Compound & Space group & Functional & Result \\
\hline
P2SI4 & Fdd2 & HSE06 & calculated least direct gap 2.86 eV \\
(010)-oriented MnFe$_2$Pd surface & #71 & r2SCAN & work function 4.37 eV \\